DFT results

[DFT (r2SCAN)] Zn4ThLa (Pmmm, orthorhombic), superlattice period 1 + 1: La–neighbour distance averaged over the 14 closest atoms = 3.282 angstrom